Calculated properties

| compound | space group | theory | speed of sound (longitudinal, polycrystalline) [km s⁻¹] | polycrystalline transverse sound velocity [km s⁻¹] | Debye temperature from elastic constants [K] |
|---|---|---|---|---|---|
| Zr3AuN | Pm-3m | MACE-MPA-0 (machine-learned potential) | 4.895 | 2.522 | 323.1 |
| Pb2AlTaO6 | Fm-3m | SevenNet-0 (machine-learned potential) | 5.432 | 2.909 | 417.7 |
| YAg5 | F-43m | MACE-MPA-0 (machine-learned potential) | 3.752 | 1.892 | 232.5 |
| BaCa2Pb3S6 | C2/m | GGA-PBEsol | 4.178 | 2.347 | 263.3 |
| CuIn4Sb | C2/m | GGA-PBEsol | 2.941 | 1.262 | 147.4 |
| AcNaSe3Sr2Te | Pm, No. 6 | GGA-PBEsol | 3.715 | 2.127 | 223.9 |
| Mg2SbAs3 | C2 | GGA-PBEsol | 3.582 | 1.849 | 210.7 |
| Al4NP3 | P-43m, No. 215 | PET-MAD-S 1.6 (machine-learned potential) | 8.548 | 4.936 | 628.9 |
| Mo3C2P | R32 | r²SCAN | 8.204 | 4.787 | 694.0 |
| hafnium vanadium carbide (HfV3C4) | Pm-3m, No. 221 | HSE | 8.561 | 5.200 | 802.9 |
| indium gallium nitride (In3GaN4) | Cm, No. 8 | r²SCAN | 5.926 | 3.114 | 424.9 |
| BaSr5SSe3Te2 | Cm | GGA-PBEsol | 3.996 | 2.326 | 241.7 |